Computed values

[r²SCAN] intermetallic Ta2VNi6Ga3 [Immm, orthorhombic]: mass density = 10.70 g/cm3, energy above the convex hull of competing phases = 34 meV atom⁻¹, cohesive energy = 5.10 eV atom⁻¹, DOS(E_F) = 0.53 per eV per atom
[r²SCAN] Ga4Ge3 (gallium germanide) [C2/c, monoclinic]: mass density = 5.52 g/cm3, energy above the convex hull of competing phases = 35 meV atom⁻¹, cohesive energy = 3.25 eV atom⁻¹, DOS(E_F) = 0.13 per eV per atom
[r²SCAN] Ca5GeP2 [P21/c, monoclinic]: mass density = 2.65 g/cm3, energy above the convex hull of competing phases = 33 meV atom⁻¹, cohesive energy = 3.71 eV atom⁻¹
[r²SCAN] TiSi2O5 [P-1]: mass density = 3.06 g/cm3, energy above the convex hull of competing phases = 69 meV atom⁻¹, cohesive energy = 6.44 eV atom⁻¹
[r²SCAN] Bi2O3 (bismuth oxide) [I-43d, cubic]: mass density = 7.06 g/cm3, energy above the convex hull of competing phases = 161 meV atom⁻¹, cohesive energy = 3.74 eV atom⁻¹; vs experimental value: Bi2O3 (P21/c): cohesive energy = 3.61 eV per atom (heats of formation); Bi2O3 (α (bismite), P21/c): density = 9.371 g/cm³ (298 K, X-ray density)
[r²SCAN] ZnBe5N4 [Pmmn]: mass density = 3.53 g/cm3, energy above the convex hull of competing phases = 215 meV atom⁻¹, cohesive energy = 4.77 eV atom⁻¹
[r²SCAN+rVV10] ZrO7N2 [P-1, triclinic]: mass density = 3.24 g/cm3, energy above the convex hull of competing phases = 7 meV atom⁻¹, cohesive energy = 4.86 eV atom⁻¹
[r²SCAN+rVV10] MgZrTe3 (magnesium zirconium telluride) [R-3, rhombohedral]: mass density = 5.52 g/cm3, energy above the convex hull of competing phases = 79 meV atom⁻¹, cohesive energy = 4.03 eV atom⁻¹
[r²SCAN+rVV10] ScNaGeS4 [Pnma, orthorhombic]: mass density = 2.91 g/cm3, energy above the convex hull of competing phases = 44 meV atom⁻¹, cohesive energy = 4.38 eV atom⁻¹
[r²SCAN] Sc2InN3 (scandium indium nitride) [P-3m1, trigonal]: mass density = 5.79 g/cm3, energy above the convex hull of competing phases = 84 meV atom⁻¹, cohesive energy = 5.54 eV atom⁻¹
[r²SCAN] ordered KBa2SrCrZr0.5Ti0.5Ru2O12 [C2/m, monoclinic]: mass density = 6.08 g/cm3, energy above the convex hull of competing phases = 49 meV atom⁻¹, cohesive energy = 5.53 eV atom⁻¹
[r²SCAN] Sr5VSb4 [P-1]: mass density = 4.53 g/cm3, energy above the convex hull of competing phases = 67 meV atom⁻¹, cohesive energy = 3.44 eV atom⁻¹, DOS(E_F) = 0.09 per eV per atom